DFT results

We ran r2SCAN+rVV10 on Mn6SSe2Te3 (Pm) (on the lattice of Mg6SSe2Te3) and found that its max. atomic spin moment ms is 4.579 Bohr magnetons.
We ran PBEsol on Li₆YLuAs₄ (C2/m) (biaxial ε∥ = +1%, (100) plane) (remark: without LO-TO splitting) and found that its ω_max(Γ) is 457 cm⁻¹.
We ran MACE-MPA-0+D3(BJ) (machine-learned potential) on Al₂B₂PAs₃ (Cm) and found that its isotropic shear modulus μ (Hill approximation) is 36.94 GPa, its Young's modulus E in the Hill approximation is 96.73 GPa, its largest normal-mode wavenumber at the simulation cell's Brillouin-zone center is 453.2 cm⁻¹, its Hill-averaged Poisson ratio is 0.309, its empirical Vickers hardness estimate is 5.578 GPa and its vL (polycrystal) is 5.787 km/s.
We ran PBEsol on ZnSc₄Zr (P4/mmm) and found that its lowest optical phonon frequency at Γ (imaginary shown as negative) is 70.89 cm⁻¹, its phonon-limited in-plane resistivity ρab at room temperature is 69.30 μΩ cm, its ρc (phonon-limited, 300 K) is 86.60 μΩ cm, its electron-phonon mass enhancement parameter λ is 0.458 and its mean free path of electrons at room temperature is 2.353 nm.